{"compound": "LiNbO3-type ZnGeO3", "space_group": "R3c", "system": "Al substituting for Zn, 1 in 8", "method": "DFT (r2SCAN)", "calculated widest band gap in the vicinity of the Fermi level [eV]": 2.151, "calculated E_LUMO − E_HOMO [eV]": 0.000}
{"compound": "NaLiBe₂P₂", "space_group": "P-3m1", "method": "DFT (PBEsol)", "directional harmonic mean hole mass ⟨1/mh*⟩⁻¹ [mₑ]": 0.448, "shear modulus (VRH average) [GPa]": 42.81, "E_VRH [GPa]": 102.0, "elastic stiffness c11 [GPa]": 198.2, "elastic stiffness c12 [GPa]": 45.44}
{"compound": "Pd2Mn2PtNi2", "space_group": "Amm2", "method": "DFT (PBEsol)", "remark": "not the ground state", "crystallographic density Dx [g/cm3]": 11.45, "mean NN distance [Å]": 2.563, "lattice constant a [Å]": 3.842, "lattice parameter b [Å]": 3.783, "unit cell dimension c [Å]": 25.34, "mean Pt–neighbor distance (12 nearest neighbors) [Å]": 2.736}
{"compound": "NbV₅C₄", "space_group": "P4/m", "method": "PET-MAD-S 1.6 (machine-learned potential)", "mean atomic volume [Å³ per atom]": 9.7}
{"compound": "La4SnSbSe2", "space_group": "P2/m", "system": "neutral Sb-on-Se antisite (site 2 of 2), 32-atom cell, from the pure elements", "method": "DFT-LDA", "remark": "doubtful: it includes the strain energy of another functional's geometry", "E_f [eV]": 1.29}
{"compound": "NaNpCO₅", "space_group": "Pmn2₁", "method": "SOGGA11", "maximum local spin moment [Bohr magnetons]": 2.110}
{"compound": "Sr2SnS3Se", "space_group": "Ama2", "system": "neutral Se vacancy, 28-atom cell, from the pure elements", "method": "DFT (PBEsol)", "E_f [eV]": 1.43}
{"compound": "MgB₂", "system": "slab cut parallel to the (10-11) plane, ~11 Å thick, outermost Mg replaced by Al", "method": "DFT (PBEsol)", "density of states N(E) averaged over approximately EF ± 0.2 eV [states/eV per atom]": 0.245}
{"compound": "CrFeSi", "space_group": "F-43m", "system": "(110) surface, 5.6 Å film", "method": "SevenNet-0 (machine-learned potential)", "γ_surf [J m-2]": 1.85}
{"compound": "monoclinic LaTaO₄", "system": "carbon-on-oxygen substitution (C_O) (site 4 of 4), substitution level 1/16", "method": "DFT (PBEsol)", "calculated E_LUMO − E_HOMO [eV]": 0.728}
{"compound": "In₂GaAlSb₄", "space_group": "P-4m2", "system": "thallium-on-indium substitution (Tl_In) (site 2 of 3), substitution level 1/8", "method": "hybrid DFT (HSE06)", "substitutional energy [eV]": 0.65}
{"compound": "Al₃In₂NAs₃Sb", "space_group": "Cm", "method": "PET-OMAD-S (machine-learned potential)", "shear modulus (VRH average) [GPa]": 31.97, "E_VRH [GPa]": 82.77, "maximum phonon frequency at Γ (simulation cell) [cm⁻¹]": 607.3, "E_mix (ref. Al₅NAs₃Sb and In₅NAs₃Sb, both Cm) [meV per atom]": 6.632, "isotropic Poisson ratio (VRH)": 0.294, "longitudinal sound velocity vl (polycrystalline) [km/s]": 4.702}
{"compound": "CaY₂GaO", "space_group": "P4/mmm", "method": "DFT (PBEsol)", "mean atomic volume [Å³ per atom]": 20.2}
{"compound": "BaRu₂Ge₂", "space_group": "Fddd", "method": "BEEF-vdW", "remark": "doubtful: it includes the strain energy of another functional's geometry", "formation enthalpy [eV per atom]": -0.45}
{"compound": "Ni3Ti-type TiPd₃", "system": "ruthenium-on-titanium substitution (Ru_Ti) (site 1 of 2), substitution level 1/12", "method": "DFT (r2SCAN)", "lattice constant a [Å]": 5.509, "unit cell dimension c [Å]": 9.000, "doped-site bond distance d_avg, averaged over the 12 nearest neighbours [Å]": 2.773, "change in average atomic volume [%]": 0.201}
{"compound": "Fr2NaAsBr6", "space_group": "Fm-3m", "system": "P substituting for As, 1 in 4", "method": "rev-vdW-DF2", "remark": "doubtful: it includes the strain energy of another functional's geometry", "substitutional energy [eV]": 0.81}